Computed values

strontium disulfide(0 1 0) surface [#15], film thickness 6.7 Å / optB88-vdW (remark: doubtful: it includes the strain energy of another functional's geometry) / surface energy σ 0.95 J m⁻²
HgAlSCl [#156] / DFT-PBEsol (remark: doubtful: it relaxed to a cell whose proportions differ from the given one's by over 8%) / hole effective mass (harmonic mean over directions) 0.588 m₀ / Voigt–Reuss–Hill shear modulus 8.67 GPa / modulus of elasticity (Hill average) 22.00 GPa / elastic tensor component C11 58.51 GPa / elastic tensor component C12 17.52 GPa
La4YGa5(1 0 1) surface [#123], film thickness 10.8 Å / DFT-PBEsol / near-Fermi-level density of states (DOS, window half-width ≈ 0.2 eV) 0.836 states/eV per atom
Cu2InAlTe4 [I-42m] / DFT (r2SCAN) / hole effective mass (harmonic mean over directions) 0.230 m₀ / Voigt–Reuss–Hill shear modulus 24.23 GPa / modulus of elasticity (Hill average) 63.04 GPa / elastic tensor component C11 72.75 GPa / elastic tensor component C12 43.06 GPa / elastic tensor component C13 42.36 GPa
Ti4Nb4Zn(1 0 0) surface [#139], film thickness 14.0 Å / DFT (r2SCAN) / near-Fermi-level density of states (DOS, window half-width ≈ 0.2 eV) 1.219 states/eV per atom
TaMn [Pm-3m], (110) surface, 6.4 Å film / r2SCAN+SOC / near-Fermi-level density of states (DOS, window half-width ≈ 0.2 eV) 0.777 states/eV per atom / maximum local spin moment 2.735 Bohr magnetons / largest single-atom μ_orb (magnitude) 0.075 Bohr magnetons
Sr2MgGa7 [#115], neutral point defect V_{Ga} (site 4 of 5), 30-site supercell, all Δμ = 0 relative to the elemental phases / DFT-PBEsol (remark: doubtful: it relaxed to a cell whose proportions differ from the given one's by over 8%) / ΔEf 1.10 eV
K2NiO2 [I4/mmm], (110) surface, 5.5 Å film / r2SCAN+rVV10 / maximum local spin moment 1.331 Bohr magnetons
Ag2Al2STe3 [P1] / HSE12 / computed band gap 2.40 eV
Fe6Co2N [#139] / DFT (r2SCAN) / a-axis length 5.733 Å / c-axis lattice parameter 6.116 Å / calculated density 7.716 g cm⁻³ / mean nearest-neighbour (NN) spacing 2.046 Å / minimum interatomic distance 1.820 Å
ordered BeAl0.5Ga0.5SiN3 [#1] / DFT (r2SCAN) / hole effective mass (harmonic mean over directions) 0.847 m₀ / Voigt–Reuss–Hill shear modulus 156.5 GPa / modulus of elasticity (Hill average) 379.9 GPa / ΔH_mix relative to BeAlSiN3 (Cc) and BeGaSiN3 (Cc) 1.164 meV per atom / ν_VRH 0.214 / polycrystalline longitudinal elastic wave velocity vl 10.57 km s⁻¹
Ba2ZnO3 [C2/c], C substituting for O (site 1 of 4), 1 in 12 / r2SCAN+D3(BJ)-ATM / computed energy separation between the highest filled and lowest empty states 0.897 eV
Ga2Sn2Bi [#139], neutral point defect Ga_{i}, 25-site supercell, all Δμ = 0 relative to the elemental phases / DFT (LDA) (remark: doubtful: it includes the strain energy of another functional's geometry) / ΔEf -0.21 eV
zinc metagermanate ilmenite / GW (G0W0@r2SCAN) / computed largest energy gap near the Fermi level 4.588 eV / computed energy separation between the highest filled and lowest empty states 4.588 eV
Pd4P [I41/a], (110) surface, 3.6 Å film / DFT (r2SCAN) / near-Fermi-level density of states (DOS, window half-width ≈ 0.2 eV) 0.559 states/eV per atom
SnHg3S4(1 0 0) surface [#121], film thickness 15.0 Å / SG4 (remark: doubtful: it includes the strain energy of another functional's geometry) / surface energy σ 0.25 J m⁻²